Calculated properties

Formula & Symmetry & Theory & Result \\
\hline
Fe3 Li1 Ni3 P3 Si1 & P-6m2 & r2SCAN & density 6.09 g/cm³; energy above competing phases 90 meV/atom; cohesive energy 4.46 eV/atom; states at Fermi level 0.38 per eV per atom \\
Cu1 Ge2 O5 & Pmma & r²SCAN+rVV10 & density 6.19 g/cm³; energy above competing phases 63 meV/atom; cohesive energy 4.88 eV/atom \\
O3 Sr4 & I-43m & r2SCAN & density 4.45 g/cm³; energy above competing phases 112 meV/atom; cohesive energy 4.68 eV/atom \\
Cu1 Li1 Mg3 Ni3 O8 & R-3m & r²SCAN+U & density 5.12 g/cm³; energy above competing phases 19 meV/atom \\